Calculated properties

Calculations on an O atom (bonded to 1 P at 1.65 Å and 1 Si at 1.66 Å with an angle of 147°; bonded to the added P; at the Si/SiO2 interface at the channel's lower face) at a Si dangling bond (backed by two Si and one O) with P in place of the Si (charge 0; 0.3 Å into the Si from the Si/SiO2 interface at the channel's lower face) in a stack of La-doped HfO<sub>2</sub>/SiO<sub>2</sub> gate stack on Si(001) with PBEsol ΔSCF on HSE06 geometries (remark: atoms' shifts narrowly missed their lab check; one small model of the interface) yield a ΔE<sub>B</sub>(O 1s) relative to the same atom in the defect-free system of 0.14 eV, an initial-state contribution to the O 1s core-level shift relative to the same atom without the defect of 0.38 eV and a final-state contribution to the O 1s core-level shift relative to the same atom without the defect of -0.24 eV.
Calculations on a C atom (in a molecule with no bond to the surface; bonded to H, C and N; one of 2 alike) of intact adsorbed 1,3-dimethylimidazol-2-ylidene on Si(100)-(2×1), with one OH and one H on each dimer, and every OH on the same side of the row (coverage 0.85 per nm²) with r2SCAN on r2SCAN+rVV10 geometries (remark: the surface is metastable, as it has a lower form; at best metastable, as a reacted form is lower) yield a ground-state q<sub>Bader</sub>(C) of 0.52 e, a QTAIM charge of C in the presence of the core hole, including the hole's charge of -0.79 e and a Bader electrons gained by the adsorbate upon core-hole creation (overestimates the charge transfer) of 0.11.
Calculations on the reaction Mo(CH2CHCH2)Cp(CO)2* + O* → MoCp(CO)2* + CH2CH(CH2)O* on Mo(110) precovered with 4.6 O per nm² (A = 1.75 nm²) with harmonic transition-state theory on RPBE//rev-vdW-DF2 (remark: only an estimate, as no saddle converged; may be too fast, as any rise to the separated fragments isn't counted) yield a log10(k<sub>f</sub>/s⁻¹) at 200 °C, per site at unit coverages of -5.4, a log10(k<sub>f</sub>/s⁻¹) at 300 °C, per site at unit coverages of -2.0 and a log10(k<sub>f</sub>/s⁻¹) at 400 °C, per site at unit coverages of 0.3.
With r2SCAN, we obtain for interstitial H in amorphous In-Ga-Sn oxide (In:Ga:Sn = 1:1:1) (mean over sites, Fermi level at the conduction band minimum, against ½H2) (remark: a learned potential made the glass; not checked against measurements) an E<sub>f</sub> (q = +1) of -1.19 eV and an energy of formation at charge -1, taking only the hydride form for charge -1 of 1.56 eV.
Calculations on a pair made of a substitutional Ba impurity at the Hf site and a substitutional F impurity at the O site (BaHf–FO) in monoclinic HfO<sub>2</sub> (3-fold Hf-coordinated O site, mean distance 2.08 Å, total magnetic moment 1 μB for q = -2 and 0 μB for q = -3) with HSE06 (remark: it has rearranged away from the named sites; one charge is never the lowest (negative U); the host also self-traps holes; such energies were too low in their lab check) yield an E<sub>em</sub> for hole capture at q = -3 (vertical, if radiative) of 4.66 eV.
Calculations on a pair made of a substitutional Ga impurity at the Si site and an interstitial H atom (Ga<sub>Si</sub>–H<sub>i</sub>) in 4H-SiC (4H polytype, charge -1, spin 1/2, on the quasi-cubic site of Si, about Cs symmetry, nucleus: Si with 4 C at 1.85 to 1.90 Å, 3.9 Å from the atom with the most spin, mean of 2 alike) with HSE06 (remark: this charge is never the stable one; the isotropic part lacks core polarization) yield a smallest-magnitude principal value of the ²⁹Si hyperfine tensor of -28.7 MHz, a ²⁹Si A-tensor principal component of second-largest magnitude of -28.9 MHz and a largest-magnitude principal value of the ²⁹Si hyperfine tensor of -40.9 MHz.
Calculations on gaseous PtHCl2I(CO)2 with ωB97X-D3(BJ) yield a permanent electric dipole moment (μ) of 4.44 D.
With r2SCAN molecular dynamics, we obtain for the recoil ejection of In from the surface of bare bixbyite In2O3(111) (kick along the outward normal to the In atom, which has 5 In-O bonds to the surface and lies 0.87 Å below the highest atom, 1.78 nm² cell at 0 K) (remark: not checked against measurements) an estimated outward kinetic energy of the ejected In atom after a recoil of 17 eV of 2.00 eV.
With detailed balance with unit sticking on optB88-vdW//rev-vdW-DF2, we obtain for cyclo-CH<sub>2</sub>CH<sub>2</sub>CH<sub>2</sub>CH<sub>2</sub>CH<sub>2</sub>CH<sub>2</sub>CH<sub>2</sub>CH<sub>2</sub>_ads at the Rh(100) surface (remark: the same calculation in rev-vdW-DF2 missed its lab check on binding energies) a log10 of the thermal desorption rate constant k<sub>des</sub> in s⁻¹ at 200 °C of 5.8, a log10 of the thermal desorption rate constant k<sub>des</sub> in s⁻¹ at 300 °C of 7.6 and a log10 of the thermal desorption rate constant k<sub>des</sub> in s⁻¹ at 400 °C of 8.9.
With ωB97M-V//r2SCAN+rVV10, we obtain for NF<sub>3</sub>/Cu<sub>2</sub>O(111), clean surface (molecular adsorption, coverage 0.81 nm⁻²) (remark: not checked against measurements; at best metastable, as a reacted form is lower in r2SCAN+rVV10) an adsorption energy (negative if bound) of -0.56 eV.
Calculations on AlH2(dmap) adsorbed on Al-terminated NiAl(100) (dmap: 1-dimethylamino-2-propoxide) with rev-vdW-DF2 yield a shortest bond from adsorbate Al to surface Al of 2.51 Å, a shortest adsorbate-to-substrate Al–Ni bond distance of 2.91 Å, a shortest adsorbate-to-substrate O–Al bond distance of 1.87 Å, a shortest adsorbate-to-substrate H–Al bond distance of 1.69 Å, a length of the longest C-C bond within the adsorbed species of 1.53 Å and an aluminum–oxygen bond length in the adsorbate of 1.90 Å.
Calculations on cyclo[C(CH<sub>2</sub>)CHCHCHCH] on the Al-terminated D0₂₃-ZrAl<sub>3</sub> (110) facet with RPBE//rev-vdW-DF2 (remark: the same calculation in rev-vdW-DF2 missed its lab check on binding energies) yield a harmonic Gibbs free energy of adsorption at 10 Pa and 200 °C of 0.29 eV, a harmonic Gibbs free energy of adsorption at 10 Pa and 300 °C of 0.55 eV and a harmonic Gibbs free energy of adsorption at 10 Pa and 400 °C of 0.80 eV.
With rev-vdW-DF2, we obtain for an ordered monolayer of the carboxylic acid C19H38O2 (R-COOH → RCOO* + H*, R = octadecyl, H* on a surface anion) on adsorbate-free GaN(10-10) (surface density 4.06 molecules per nm², 2 in each cell) a N<sub>gauche</sub> in the tails of 0 per cell, an average number of bonds anchoring the adsorbate to the surface of 1.5 per molecule and a mean bond length between adsorbate O and surface Ga of 1.95 Å.
Calculations on the gas-phase reaction LaCp2(SiH3) → LaCp2 + SiH3 with PBE0-D3(BJ) (remark: not checked against measurements) yield an entropy change of the reaction at 298 K and 1 bar of 160 J/(mol K).
Calculations on the reaction Te-O + H2O → Te-OH + H-O of one molecule with one Te-O bond in vitreous TeO<sub>2</sub> (at the TS for cleavage of one typical Te–O bond (length 2.13 Å, Te–O–Te angle 132°, Te center bound to 4 O, departing O to 2 Te)) with r2SCAN+rVV10 (remark: a learned potential made the glass) yield an imaginary vibrational frequency with the remaining glass atoms frozen of 520 cm^-1, a distance of the departing oxygen atom from the attacked tellurium atom of 2.75 Å, a d(Te–O) between the attacked atom and the O from the molecule of 2.11 Å, an interatomic distance between the reacting molecule's O and the migrating H of 1.24 Å and a distance d(O–H) between the leaving and transferred atoms of 1.19 Å.
With RPBE//r2SCAN+rVV10, we obtain for the reaction AlCl3* + pyridine(g) → AlCl3(py)* (py = pyridine) at a top Al atom (originally bonded to 3 O) on adsorbate-free α-Al<sub>2</sub>O<sub>3</sub>(0001) (cell area 1.37 nm²) (remark: not checked against measurements; a state may be metastable) a reaction energy for uptake of the ligand of 1.70 eV.
Calculations on an O atom (bonded to 2 O) of intact adsorbed O3 on pristine GaAs (110) facet (coverage 0.74 × 10¹⁴ cm⁻²) with PBEsol ΔSCF on r2SCAN+rVV10 geometries (remark: not checked against measurements; at best metastable, as a reacted form is lower; a bond of the surface opens; less sure, as electrons probably drifted into a level that the hole pulls down) yield a ΔBE(O 1s) relative to the O atom bonded to 2 O atoms in O<sub>3</sub>(g) of -9.04 eV.
With RPBE, we obtain for the O interstitial at the Al-terminated θ-CuAl<sub>2</sub>(001)–N-terminated WC-type TaN(0001) coincidence interphase boundary (solute coverage 1 atom per 1.08 nm², 3:15 coincidence cell, 15° rotation, TaN strained 0.1% and -3.7%) (remark: the same calculation in r2SCAN missed its lab check; an idealized interface, with no sites tried inside the TaN; the fracture surfaces are metastable; the conductor would break within itself first) a solute-induced change in the work of separation per solute atom in the Rice-Wang model, solute on the CuAl<sub>2</sub> side after fracture (negative = embrittling) of -0.09 eV.
With HSE06, we obtain for Ca on Al's site in GaAl3P4 (P-43m) (an ordered alloy) (remark: not converged with the cell's size; not checked against measurements) an acceptor level (0/-1) above E<sub>v</sub> of 0.43 eV and an acceptor level (0/-1) below E<sub>c</sub> of 1.88 eV.
Calculations on the etch step (*Ge)Ge(OH)3 + H2O(g) + NH3(g) → *GeH + Ge(OH)4(g) + NH3(g) (H2O breaking the last Ge-Ge back bond, with NH3 as the proton's relay; once the site has reacted with 2 H2O) on dimerized Ge(100)-(2×1) with one terminal Ge-H bond per dimer atom (in-plane cell area of 1.28 nm²) with RPBE//r2SCAN+rVV10 (remark: r2SCAN+rVV10 missed its lab check on barriers; may include the relief of strain in an etched pit) yield a ΔE‡_rev (adsorbed products → TS) of 0.73 eV.
With HSE06 on r2SCAN geometries, we obtain for I-substituted cubic ZnS (F-43m) ([I] = 1.6×10²¹ cm⁻³, 6.25% of S sites) (periodic dopants in charge state q = 0, undoped lattice parameters from r2SCAN, w/o SOC) (remark: this method missed its lab check) a calculated change in E<sub>g</sub> on adding as many electrons to the undoped host in jellium of -0.174 eV.
With r2SCAN-D4//ωB97X-D3(BJ), we obtain for the gas-phase protolysis PtH(CH3)(cod) + H2 → PtH2(cod) + CH4 (cod: 1,5-cyclooctadiene) (remark: the same calculation in ωB97M-V missed its lab check on activation energies) a H(TS) − ΣH(isolated starting reactants) at 298 K for step 1 of 2 on the singlet path of 73.8 kJ/mol.
Calculations on CH<sub>2</sub> on Ru(0001) with 9.8 preadsorbed CO per nm² (A = 1.02 nm²) with rev-vdW-DF2 yield a shortest adsorbate-to-substrate C–Ru bond distance of 2.04 Å, a shortest adsorbate-to-substrate H–Ru bond distance of 1.90 Å and a largest C-H bond length inside the adsorbate of 1.19 Å.
Calculations on S substituting for Ir at the coincidence interface of IrAl(110) with Ta-terminated WC-type TaN(0001) (solute coverage 1 atom per 1.14 nm², 9:16 coincidence cell, 5.9° rotation, TaN strained -0.4% and -4.2%) with r2SCAN (remark: this method missed its lab check; an idealized interface, with no sites tried inside the TaN; the host has moments that may be an artifact; the conductor would break within itself first) yield a solute-induced change in the work of separation per solute atom in the Rice-Wang model, solute on the TaN side after fracture (negative = embrittling) of -3.88 eV and a solute effect on work of separation, ΔW<sub>sep</sub> per unit area, solute on the TaN cleavage surface of -0.55 J/m2.
With optB88-vdW//rev-vdW-DF2, we obtain for the elementary step Co(CO)<sub>3</sub>(NO)* → Co(CO)<sub>2</sub>(NO)* + CO* on CoAl(110) (Al/Co termination) precovered with 3.3 C<sub>2</sub>H<sub>5</sub> per nm² (A = 0.91 nm²) (remark: the same calculation in rev-vdW-DF2 missed its lab check on clean surfaces' barriers; the saddle has no imaginary mode on a rigid slab; further bonds break past the saddle) an E<sub>a</sub> from the adsorbed reactant of 0.14 eV and an E<sub>TS</sub> − E(gas-phase reactant) of -3.14 eV.
With PBEsol, we obtain for the band of the Zn-O stretch of O bonded to Hf and Zn (one mode per cell) at the reacting site after the step Zn-O-H* + Hf(NMe2)4 → Zn-O-Hf(NMe2)3* + HNMe2 (earlier: ZnMe2 binds at O-H and loses Me as CH4, then H2O replaces the grafted group's Me with OH, releasing CH4) on α-cristobalite SiO2(101) with 4.9 single silanols per nm² (1.6 nm² cell) (remark: such values missed their lab check in r2SCAN+rVV10; the product may have lower forms) a vibrational frequency in the harmonic approximation of 438 cm^-1.
Calculations on an interstitial Mn atom (Mn<sub>i</sub>) in tetragonal GeO<sub>2</sub> with DD-RSH-CAM (remark: a lower state may be missing; less sure for a partly filled d or f shell; a charge may not be stable; the host's gap may be too wide; this method missed its lab check) yield a transition level (+4/+3) above E<sub>v</sub> of 0.68 eV and a transition level (+4/+3) below E<sub>c</sub> of 4.51 eV.
Calculations on an O vacancy near the interface of SiO2 on the polar faces of 4H-SiC (0.7 Å into the amorphous SiO2 from interface 2, the C face, (000-1), of 4H-SiC against SiO2) with r2SCAN (remark: one site in one model; one charge is only metastable; the same calculation in HSE06 missed its lab check) yield a (+1/0) charge transition level above the VBM of 4H-SiC of -0.93 eV and a (0/-1) charge transition level above the VBM of 4H-SiC of 3.38 eV.
Calculations on a W atom (in ClW; bonded to Cl, and to 4 Ta of the surface) of reacted WCl5 (split into ClW (on Ta) and 4 × Cl (on Ta)) on uncovered (110) face of tantalum (coverage 0.81 × 10¹⁴ cm⁻²) with PBEsol ΔSCF on r2SCAN+rVV10 geometries (remark: not checked against measurements; other products may be lower; less sure for a transition metal in a compound) yield a W 4f7/2 BE shift from W with 6 bonded F neighbors in WF<sub>6</sub> vapor (WF of the adsorbate-free surface added) of -9.73 eV.
With PBEsol, we obtain for the band of the rock of CH3 bonded to N (mixed with the umbrella of CH3 bonded to Si; the highest in wavenumber of 4 such; one mode per cell) at the reacting site before the step O-H* + O-SiMe2(NMe2)* → (O)2SiMe2* + HNMe2 (earlier: SiMe2(NMe2)2 binds at O-H and loses NMe2 as HNMe2) on amorphous InGaZnO<sub>4</sub> surface model (OH coverage = 6.9 nm⁻²) (simulation cell of 1.2 nm²) (remark: such values missed their lab check in r2SCAN+rVV10; one small patch, and a learned potential made the glass) a vibrational frequency in the harmonic approximation of 1218 cm^-1.
With r2SCAN+rVV10//rev-vdW-DF2, we obtain for chlorine transfer to the surface (SiH<sub>2</sub>Cl<sub>2</sub>* → SiH<sub>2</sub>Cl* + Cl*) on Si-terminated NbSi<sub>2</sub>(10-12) with an initial Si adatom density of 13.7 nm⁻² (A = 1.53 nm²) (remark: the same calculation in rev-vdW-DF2 missed its lab check on clean surfaces' barriers; the surface itself rearranges; the layer has a lower arrangement that the search missed) a reverse activation energy relative to the separately adsorbed products of 1.77 eV.
With r2SCAN+rVV10//rev-vdW-DF2, we obtain for the reaction CH3C(CH)(O)O* → CH3C(C)(O)O* + H* on Ir(100) (remark: the same calculation in rev-vdW-DF2 missed its lab check) an E<sub>a</sub> from the adsorbed reactant of 0.80 eV.